Simulation summary

Compound; Space group; Case; Theory; Result; observed
indium gold copper antimonide (InAuCuSb); #156; -; DFT (LDA); theoretical band gap 0.00 eV; -
ordered ZnSe0.5Te0.5; #115; -3.6% biaxial strain in the (001) plane; DFT-PBE; "energy relative to the unstrained cell 15.74 meV/atom; mean in-plane stress, positive in tension -2.743 GPa"; -
CdTe (cadmium telluride); -; -0.5% biaxial strain in the (110) plane; AM05+SOC; "hole mass (harmonic mean over directions) 0.095 m_e; energy relative to the unstrained cell 0.374 meV/atom; mean in-plane stress, positive in tension -0.325 GPa"; unstrained CdTe (F-43m): hole mass 0.72 m_e
Ga1 H1 Si1 Sr1; #156; +2.4% biaxial strain in the (0001) plane; DFT-PBEsol; "transverse speed of sound in a polycrystal 3.177 km/s; elastic Debye temperature 392.7 K"; -